Computed values

methylated a-SiO<sub>2</sub> slab modeling SiOCH, bearing 2.8 Si-CH<sub>3</sub> groups and 1.4 OH groups per nm², (1-ethyl-1,4-cyclohexadiene)(ethylbenzene)ruthenium adsorbed on a full inhibitor layer of butylphosphonic acid (bound by BuPO3H2 + OH* → PC4H10O3* + H2O; 0.7 per nm²), surface cell area 1.45 nm² by HSE06-D3(BJ)//r2SCAN+rVV10 (remark: not checked against measurements; one patch of a glass that a learned potential made; the slab may have a lower form) → molecular adsorption energy (negative if bound) -1.03 eV